First-principles data

compound  space group  case  method  remark  result
S3Sr2Y  P-3m1, No. 164  on the lattice of Ca2YS3  r2SCAN  -  bulk resistivity at room temperature 25.2 uOhm cm
LaNi2Ga2  I4/mmm  on the lattice of LaAg2Ga2  PBEsol  -  wavenumber of the lowest-lying optical phonon at the Brillouin zone centre (negative if imaginary) -33.02 1/cm
ordered K1.5Rb0.5GeAs2  Cm, No. 8  -  r2SCAN  -  m_e* 1.10 m_e
GeNi3Pd3Si2  P-6, No. 174  -  PBEsol  without LO-TO splitting  highest optical phonon frequency at Γ 400 1/cm
ordered CdSnS1.5Te0.5  Amm2, No. 38  -  rVV10  -  electronic density of states near the Fermi level (within about 0.2 eV) 0.229 states/eV per atom
Ba2CdO6Te  R-3, No. 148  -  WC  doubtful: it includes the strain energy of another functional's geometry  heat of formation -1.96 eV per atom
ordered BaPtZn0.25Cd0.75  Imm2, No. 44  -  r2SCAN  -  heat of formation -0.68 eV per atom
BiIn2Pt4SbTi4  I-4, No. 82  +1.5% uniaxial strain along [110]  AM05  -  calculated bandgap energy 0.64 eV
CN  Pnnm, No. 58  -0.5% uniaxial strain along [010]  B3LYP  -  wavenumber of the lowest-lying optical phonon at the Brillouin zone centre (negative if imaginary) 284.8 1/cm
RuTa2V2W  P4mm, No. 99  -  r2SCAN  -  mean atomic volume 15.2 Å³ per atom
CoGe2PdSi2  R-3m, No. 166  -  r2SCAN  -  mean atomic volume 15.2 Å³ per atom
Cu2GaLaTi  I-4m2, No. 119  on the lattice of LaTiIr2Ga  HISS  -  calculated bandgap energy 0.00 eV